Calculated properties

[DFT (r2SCAN)] Pt2RhY (P4/mmm): Y 4d electron count per atom (filled states) = 2.2, mean energy of the filled yttrium 4d states measured from the Fermi level = -3.14 eV, Rh 4d electron count per atom (filled states) = 8.3, mean energy of the filled rhodium 4d states measured from the Fermi level = -2.04 eV, Pt 5d electron count per atom (filled states) = 8.9, mean energy of the filled platinum 5d states measured from the Fermi level = -3.24 eV